Crystal & Method & Remark & Electronic reaction energy ΔE$_{r}$ [eV] & Gibbs free energy of reaction at 200 °C and 1 bar partial pressure of each gas [eV] & Gibbs free energy of reaction at 300 °C and 1 bar partial pressure of each gas [eV] & Gibbs free energy of reaction at 400 °C and 1 bar partial pressure of each gas [eV] \\
\hline
the reaction RuCp2(g) + 10 NH3(g) → Ru(s) + 10 HCN(g) + 15 H2(g) & r²SCAN+rVV10//rev-vdW-DF2 & this method missed its lab check, putting depositions too far uphill & 22.49 & 9.89 & 7.99 & 6.05 \\
the reaction MoBr4(g) + 4/3 SiH3CH3(g) → Mo(s) + 4/3 SiBr3CH3(g) + 2 H2(g) & r²SCAN+rVV10//rev-vdW-DF2 & this method missed its lab check, putting depositions too far uphill & -2.25 & -2.58 & -2.64 & -2.70 \\